Simulation summary

[DFT-r2SCAN] Al₅B₂₀C₂N₂₃ (P1, triclinic), distant pair (remark: doubtful: the reference from which the result counts may be unsound): interaction energy of the pair (negative for attraction) = -0.173 eV
[PET-MAD-S 1.6 (machine-learned potential)] ordered IrIn₀.₂Al₀.₈ (P4/mmm, tetragonal), (101) facet, thickness t = 8.8 Å: surface energy = 2.62 J/m²
[HSE06@PBE] Al6TeSe5, sheet: theoretical band gap = 2.68 eV
[DFT-PBEsol] Hf₄C₂AsTe (P6̄m2, hexagonal): lowest optical phonon at the zone centre (negative if imaginary) = 75.59 cm⁻¹
[HSEsol] PbSnCdSe₃ (C2, monoclinic): theoretical band gap = 0.26 eV
[DFT-HSE06] La3NiAl5 (P31m), neutral Al vacancy (6-fold site), 27-atom cell: density of states within about 0.4 eV of the Fermi level = 0.456 states/eV per atom
[HISS] RaGa₂Br₆, ultrathin sheet: electron affinity = 2.87 eV
[DFT-PBEsol] Hf₆Sb₂As, thin film exposing the (101̄0) face, thickness t ≈ 13 Å (ordered-cell indices), Ti substitution at the outermost Hf sites: mean distance to the nearest neighbour = 2.752 Å, height between the outermost atoms = 10.85 Å, distance from a replaced site to the nearest atom of the rest of the film = 2.606 Å
[DFT-r2SCAN] LiZrPtGa (F4̄3m, cubic): formation energy = -0.93 eV per atom
[DFT-HSE06] ZrPdAg (I4mm, tetragonal), (110) facet, thickness t = 12.3 Å: density of states within about 0.2 eV of the Fermi level = 0.461 states/eV per atom
[HSE12] HfAuIn (I4/mmm, tetragonal), (110) facet, thickness t = 9.5 Å: density of states within about 0.2 eV of the Fermi level = 0.342 states/eV per atom
[r2SCAN+SOC] Ba₂Ti₂O₅ (P4/mmm, tetragonal), neutral native Ti interstitial (Tiᵢ), 36-site supercell: density of states within about 0.4 eV of the Fermi level = 0.386 states/eV per atom
[DFT-HSE06] Mn₂HfZr₂S₈ (C2/m, monoclinic): mean distance from Hf to its 6 nearest neighbours = 2.533 Å
[PBEsol+DMFT] rock-salt CrN (Fm-3m), Al substituting for Cr, 6.25% Al (remark: not the ground state): largest lasting moment of a d shell in the paramagnet = 2.651 μB, largest instantaneous moment of a d shell = 2.906 μB
[DFT-r2SCAN] Zr₂N (P3̄m1, trigonal), neutral C interstitial (Cᵢ), 27-site supercell: largest shift of a host atom = 2.543 Å
[r2SCAN+SOC] CdInSbSe (R3m, rhombohedral), Ga atom occupying a Cd lattice site (Ga(Cd)), on 1 of 7 sublattice sites (remark: doubtful: it includes the strain energy of another functional's geometry): substitution energy = 1.05 eV
[HISS] RbSnTe2S (P-1): theoretical smallest direct gap = 1.863 eV
[HSEsol] LaPTe (Pnma, orthorhombic), (010) facet, thickness t = 8.0 Å: electron affinity = 4.34 eV
[DFT-HSE06] La2PdAl6, (10-10) film, about 10 Å thick (on the ordered crystal's own axes), with Zn for the outermost Al: work function = 2.92 eV
[GW (G0W0@HSE06)] Cd₅ZnSe₅Te (P1, triclinic), S atom occupying a Se lattice site (S(Se)) (site 2 of 5), on 1 of 10 sublattice sites: theoretical widest gap near the Fermi level = 1.686 eV, theoretical gap between filled and empty levels = 1.686 eV
[r2SCAN+D3(BJ)] ZrSnSSe₃ (P1, triclinic): density of states within about 0.4 eV of the Fermi level = 0.236 states/eV per atom
[PET-OMat-S (machine-learned potential)] CoCu2Al (R3m): bulk modulus = 135 GPa
[r2SCAN+rVV10] Zr₂CoNiSb₂ (I4̄2d, tetragonal), (110) facet, thickness t = 8.5 Å: theoretical band gap = 0.00 eV
[DFT-r2SCAN] LaRhP (P6₃/mmc, hexagonal), (112̄0) facet, thickness t = 4.1 Å: work function = 3.45 eV